Computed values

rev-vdW-DF2//r²SCAN+rVV10 run on α-cristobalite SiO2(101) with 4.9 single silanols per nm², reaction O-H* + SiMe2Cl2 → O-SiMe2Cl* + HCl (first ligand exchange), 1.63 nm² cell (remark: not checked against measurements) finished: energy of adsorption of the unreacted species (exothermic taken as negative) = -0.50 eV, reaction energy with reactants and products at infinite separation = -0.29 eV, E_rxn at the preferred site among those considered (non-interacting reactants to non-interacting products) = -0.46 eV, ΔE (separated reactants → adsorbed products, before desorption) = -0.51 eV, desorption energy E_des of the gaseous product = 0.22 eV